Al [Fm-3m], randomly placed F atoms on Al sites, 2.9 per 100 lattice sites / PBEsol (remark: many defects may have changed form on relaxing) / root-mean-square displacement of atoms from their ideal lattice positions 0.27 Å / largest principal lattice strain in any cell vs. the perfect crystal at the same volume (±2 points) 0.7 %
Al2Cu [I4/mcm], randomly distributed Ti_Al substitutional defects, 2.9 per 100 lattice sites, or 4% of the Al sites / PBEsol / root-mean-square displacement of atoms from their ideal lattice positions 0.09 Å / largest principal lattice strain in any cell vs. the perfect crystal at the same volume (±2 points) 0.6 %